neutral Sc atom interacting with a neutral Ta atom in vacuum, energetically lowest electronic state obtained | scalar-relativistic r2SCAN | energy difference ΔE between the second-lowest and lowest electronic configurations found at a separation of 0.8 Å 0.38 eV | energy difference ΔE between the second-lowest and lowest electronic configurations found at a separation of 0.9 Å 0.73 eV | energy difference ΔE between the second-lowest and lowest electronic configurations found at a separation of 1.1 Å 0.42 eV | energy difference ΔE between the second-lowest and lowest electronic configurations found at a separation of 1.3 Å 0.39 eV | energy difference ΔE between the second-lowest and lowest electronic configurations found at a separation of 1.4 Å 0.54 eV | energy difference ΔE between the second-lowest and lowest electronic configurations found at a separation of 1.5 Å 0.52 eV
gaseous Ir(SiH3)(CO)3 | ωB97X-D3(BJ) | dipole moment μ 1.49 D